{"compound": "HfAuAg", "space_group": "I4mm", "method": "DFT (r2SCAN)", "a-axis length [Å]": 3.535, "unit cell dimension c [Å]": 8.797}
{"compound": "LaIr2Al3", "space_group": "Cmcm", "method": "DFT (r2SCAN)", "a-axis length [Å]": 10.01, "b lattice parameter [Å]": 7.903, "unit cell dimension c [Å]": 5.603, "density ρ [g/cm3]": 9.060, "avg. NN distance r_NN [Å]": 2.603, "shortest nearest-neighbor distance [Å]": 2.479}
{"compound": "Be2CuGaSe4", "space_group": "I-42m", "system": "Mg substituting for Cu, 1 in 4", "method": "DFT (r2SCAN)", "a-axis length [Å]": 5.404, "unit cell dimension c [Å]": 10.95, "⟨d⟩ from the doped site to its 4 NNs [Å]": 2.517, "volumetric strain based on volume per atom [%]": 2.682}
{"compound": "rutile VO2", "space_group": "P42/mnm", "system": "point defect Se_{O}, 1 in 16", "method": "DFT (r2SCAN)", "remark": "doubtful: the cell may not be fully relaxed", "a-axis length [Å]": 4.860, "unit cell dimension c [Å]": 2.863, "volumetric strain based on volume per atom [%]": 13.94}
{"compound": "Ir7Al", "space_group": "Fm-3m", "method": "DFT (r2SCAN)", "a-axis length [Å]": 7.669}
{"compound": "AlNbO4", "space_group": "F-43m", "system": "point defect N_{O}, 1 in 16", "method": "DFT (r2SCAN)", "a-axis length [Å]": 8.301, "⟨d⟩ from the doped site to its 2 NNs [Å]": 1.872, "volumetric strain based on volume per atom [%]": 1.017}
{"compound": "Ru3PtGeSi3", "space_group": "P4mm", "method": "DFT (r2SCAN)", "a-axis length [Å]": 2.996, "unit cell dimension c [Å]": 11.72, "density ρ [g/cm3]": 10.34, "avg. NN distance r_NN [Å]": 2.543, "shortest nearest-neighbor distance [Å]": 2.510}
{"compound": "NpNi2", "space_group": "Fd-3m", "system": "Fe substituting for Ni, 6.25% Fe", "method": "DFT-PBEsol", "remark": "doubtful", "a-axis length [Å]": 6.922, "⟨d⟩ from the doped site to its 6 NNs [Å]": 2.503, "volumetric strain based on volume per atom [%]": -0.373}